{"compound": "TiF", "space_group": "P63/mmc", "system": "at 10 GPa", "method": "PBEsol", "density of states within about 0.2 eV of the Fermi energy [states/eV per atom]": 0.984}
{"compound": "tetragonal Co3FeMnPt3", "space_group": "P4mm", "method": "PBEsol", "density of states within about 0.2 eV of the Fermi energy [states/eV per atom]": 1.105, "spin polarisation in the vicinity of the Fermi level [%]": -7.47, "maximum local spin moment [μB]": 2.960}